crystal	symmetry	system	functional	remark	result
MoW2Re	Ama2	-	PBE	-	formation energy 0.0 eV atom⁻¹
HfTiO4	P21	(100) surface, 4.9 Å film	HSE06	-	calculated minimum direct band gap 4.295 eV
KSbSe2 (001)	P2/c	film thickness 18.8 Å	PBEsol	doubtful: it includes the strain energy of another functional's geometry	surface energy σ 0.2 J m-2
strontium magnesium molybdenum oxide	I4/m	neutral magnesium on the molybdenum site, 40-atom supercell	LDA	-	total magnetic moment per cell 0.000 Bohr magnetons; largest on-site spin moment 0.001 Bohr magnetons
AgInSn	P3m1	(11-20) surface, 8.7 Å film	r²SCAN	-	DOS within ~0.2 eV of E_F 0.319 states/eV per atom
B2 cobalt monoaluminide	-	neutral missing aluminum atom, 32-atom supercell	PBE	-	DOS within ~0.4 eV of E_F 0.406 states/eV per atom
Au2InGa2	P63/mmc	-	r²SCAN	-	formation energy -0.3 eV atom⁻¹
CoNi3Si4	Pm	neutral cobalt on the silicon site (site 1 of 4), pure-element reservoirs, 32-atom supercell	r²SCAN	doubtful: it includes the strain energy of another functional's geometry	E_form 2.2 eV
Ru3Ga (0001)	P6_3/mmc	film thickness 8.7 Å	BLYP	-	magnetic moment per atom 0.1 μ_B/atom
Ca4OF6	P4_2/nmc	-	LDA	doubtful	directionally averaged hole effective mass (harmonic mean) 8.179 m_e
WO2Cl2	Pmc21	sheet, 1 layer	rev-vdW-DF2	-	formation energy -1.7 eV atom⁻¹
titanium disilicide	-	slab model of the (001) surface, around 7 angstroms thick, outermost silicon swapped out for nickel	PBEsol	-	DOS within ~0.2 eV of E_F 1.059 states/eV per atom